Computed values

Within DFT-LDA, Te2O2I7F in P1, No. 1 (remark: doubtful) is found to have a hole effective mass (harmonic mean over directions) of 0.961 m_0. Within rVV10, Bi4SSeTe4 in Cm, No. 8 is found to have a hole effective mass (harmonic mean over directions) of 0.165 m_0, a G_Hill of 20.03 GPa, a Young's modulus (Voigt–Reuss–Hill average) of 50.69 GPa, a highest Gamma-point phonon wavenumber of the calculated cell of 184.3 1/cm and a VRH Poisson's ratio of 0.265. Within DFT-LDA, MgZn5CdSe7 in Cm, No. 8 is found to have a hole effective mass (harmonic mean over directions) of 0.312 m_0. Within r2SCAN+SOC, Rb2SiGeH6 in Pm, No. 6 is found to have a hole effective mass (harmonic mean over directions) of 1.121 m_0. K2TlTaSe4 in I-42m, No. 121 was studied in r2SCAN+D3(BJ)-ATM (remark: doubtful), where its hole effective mass (harmonic mean over directions) equals 1.040 m_0. Within HISS, AlIn2Ga2As5 in Cm is found to have a hole effective mass (harmonic mean over directions) of 0.180 m_0 and a mixing energy relative to Al3Ga2As5 and In3Ga2As5 in the Imm2 structure of 2.970 meV atom⁻¹. Within r²SCAN, CdIn2SiAsP3 in Cm, No. 8 is found to have a hole effective mass (harmonic mean over directions) of 0.265 m_0, a highest Gamma-point phonon wavenumber of the calculated cell of 453.2 1/cm and a mixing energy relative to CdIn2SiAs4 and CdIn2SiP4 in the I-42m structure of 3.057 meV atom⁻¹. Pb4CdS3Se2 in I4mm, No. 107 was studied in optB88-vdW (remark: doubtful: the gap is so narrow that the bands may be inverted), where its hole effective mass (harmonic mean over directions) equals 0.248 m_0.